Computed values

Q: What does DFT-r2SCAN give for an O atom (bonded to 2 In and 1 Zn; 3.45 Å from the defect) at an O vacancy (charge +2; the missing O was bonded to 2 In and 1 Ga; nearest metals In at 2.2 Å, Ga at 2.5 Å, In at 2.5 Å, Zn at 3.4 Å and In at 3.9 Å) in a-In–Ga–Zn–O with cation ratio In:Ga:Zn = 1:1:2 (remark: such values missed their lab check; a learned potential made the glass; includes a lasting rearrangement of the glass)?
A: The ¹⁷O quadrupolar coupling constant C_Q is 5.09 MHz and the EFG tensor asymmetry is 0.15.